Simulation summary

Within LAK on r²SCAN geometries, a Zn atom (bonded to 5 O; to 4 O without the defect; 3.28 Å from the defect) at interstitial H (charge -1; as H on metal; nearest metals In at 1.9 Å, In at 2.0 Å, Zn at 3.3 Å, Zn at 3.3 Å and Ga at 3.3 Å) in a-InGaZnO4 (remark: such values missed their lab check; a learned potential made the glass; usually not the lowest form at this charge) is found to have a ⁶⁷Zn NMR quadrupolar coupling parameter C_Q of -19.3 MHz.